Formula & Symmetry & Case & Theory & Result \\
\hline
ZnSbTe & Pmn2$_1$, #31 & - & N12 & DOS within ~0.2 eV of E$_F$ 0.372 states/eV per atom \\
molybdenum monoarsenide (MoAs) & P$\bar{6}$m2, #187 & ε_[0001] = -3%, uniaxial & r2SCAN & mean lateral strain ε$_{lat}$ 1.111 % \\